Computed values

According to HSE06 on r2SCAN geometries, an H atom (of a hydroxyl; nearest O at 0.974 and 2.01 Å; its O has In at 2.11 Å (which has 5 O), In at 2.17 Å (5 O)) at interstitial H (charge -1; as a hydroxyl; nearest metals Ga at 2.5 Å, In at 2.7 Å, In at 2.8 Å, In at 3.2 Å and Ga at 3.2 Å) in amorphous indium gallium zinc oxide with an atomic ratio of In:Ga:Zn = 1:4:1 (remark: such values missed their lab check, which had only other elements; a learned potential made the glass; metals trap two of the electrons, and in HSE06 such forms are almost never as stable as charge +1) has a quadrupolar coupling C_Q(²H) of 0.270 MHz and a η (EFG) of 0.09.
According to LAK on r2SCAN geometries, an H atom (neighbours Ga at 1.69 Å (which has 3 O), In at 1.87 Å (4 O); nearest O at 2.71 and 2.73 Å) at an O vacancy holding two H (charge +2; as one H on metal and a hydroxyl; the missing O was bonded to 2 In and 1 Ga; nearest metals Ga at 1.8 Å, In at 2.1 Å, In at 2.5 Å, Ga at 2.9 Å and Zn at 3.1 Å) in amorphous In-Ga-Zn oxide (In:Ga:Zn = 2:3:1) (remark: such values missed their lab check, which had only other elements; a learned potential made the glass) has a quadrupolar coupling C_Q(²H) of 0.087 MHz and a η (EFG) of 0.07.
According to HSE06 on r2SCAN geometries, an H atom (neighbours In at 1.93 Å (which has 5 O), In at 1.94 Å (4 O); nearest O at 2.42 and 2.58 Å) at interstitial H (charge -1; as H on metal; nearest metals In at 1.9 Å, In at 1.9 Å, Ga at 2.3 Å, In at 3.2 Å and Ga at 3.3 Å) in amorphous In-Ga oxide (In:Ga = 2:1) (remark: such values missed their lab check, which had only other elements; a learned potential made the glass; usually not the lowest form at this charge) has a quadrupolar coupling C_Q(²H) of 0.058 MHz and a η (EFG) of 0.30.
At the DFT (r2SCAN) level, an H atom (neighbours Ga at 1.69 Å (which has 3 O), In at 1.92 Å (4 O); nearest O at 2.68 and 2.74 Å) at an O vacancy with one H 3.2 Å away (charge -1; as H on metal; the missing O was bonded to 3 In and 1 Ga; the metals nearest to the vacant site are Zn at 1.4 Å, In at 1.8 Å, In at 2.3 Å, Ga at 3.0 Å and Ga at 3.5 Å) in low-density amorphous InGaZnO4 (5.53 g/cm³) (remark: such values missed their lab check, which had only other elements; a learned potential made the glass; metals trap two of the electrons, and in HSE06 such forms are almost never as stable as charge +1; includes a lasting rearrangement of the glass) shows a quadrupolar coupling C_Q(²H) of 0.062 MHz and a η (EFG) of 0.35.